Task: estimate the LAK on r²SCAN geometries result for a Ga atom (bonded to 4 O; 2.71 Å from the defect) at an O vacancy (charge +2; the missing O was bonded to 1 In and 2 Zn; nearest metals In at 2.2 Å, Zn at 2.4 Å, Zn at 2.5 Å, Ga at 2.7 Å and Ga at 2.8 Å) in amorphous InGaZnO4 (remark: such values missed their lab check; a learned potential made the glass).
Answer: nuclear quadrupole coupling constant C_Q of ⁷¹Ga 25.2 MHz